At the rev-vdW-DF2 level, AlBN2 in Cm (+1.5% biaxial strain in the (001) plane) shows a volume of 9.3 Å³ per atom.
At the PBEsol level, Nb2W2CN3 in Pmm2, no. 25 (in the unit cell of V2W2CN3) shows a density of states within about 0.2 eV of the Fermi level of 0.272 states/eV per atom.
According to LDA, Ba3Sr in I4/mmm, no. 139 has a formation energy of 0.02 eV per atom.
At the PET-OMAD-S+D3(BJ) (machine-learned potential) level, Li2AgAuTiS4 in I222, no. 23 shows a formation energy of -0.94 eV per atom.